Simulation summary

Task: estimate the PBEsol result for Mg2Cd3Se2Te3 [Imm2].
Answer: lowest ω_opt(Γ) (< 0 if imaginary) 29.31 1/cm